With GGA-PBEsol, we obtain for NaCu3Se2 in P-3m1 (remark: without LO-TO splitting) a highest optical phonon frequency at Γ of 347 1/cm.